{"formula": "RuIrCuAl", "sg": "P4mm", "xc": "r²SCAN+SOC", "N(E) within ~0.4 eV of EF [states/eV per atom]": 0.700}
{"formula": "L10 VIr", "sg": "P4/mmm, #123", "case": "palladium replacing vanadium (Pd_V), substitution level 1/16", "xc": "MS1", "remark": "doubtful: the cells may be in different spin or electronic states, so their differences needn't come from the stated change", "N(E) within ~0.4 eV of EF [states/eV per atom]": 0.905}